formula & space group & theory & energy above the mixture of competing phases (RPA) [meV per atom] \\
\hline
cubic Bi3Sr & Pm-3m & the RPA on the rivals' mixture (on r2SCAN's orbitals) & 26 \\
NaSc4S5 & R-3m & the RPA on the rivals' mixture (on r2SCAN's orbitals) & 20 \\
Zr2AlC MAX phase & P63/mmc & the RPA on the rivals' mixture (on r2SCAN's orbitals) & 18 \\